YZr3N4 (Cmmm) | DFT-HSE06 | mean density of states in a window of roughly ±0.2 eV centred on EF: 0.250 states/eV per atom